DFT results

[r2SCAN+rVV10] Ru(0001), with a quarter layer of O in hcp hollows (2×2), surface O atom (bonded to 3 Ru, and to Ti of the adsorbate; 0.4 Å above the adsorbate-free surface's top heavy atom) beside intact adsorbed TiBr4, coverage 0.99 per nm² (remark: partly dissociated, with a bond stretched by over 18%; at best metastable, as a reacted form is lower; a bond of the surface opens): minimum O–Ru bond length = 2.18 angstrom, longest O–Ru bond = 2.21 angstrom, O–Ti(ads) bond length = 1.82 angstrom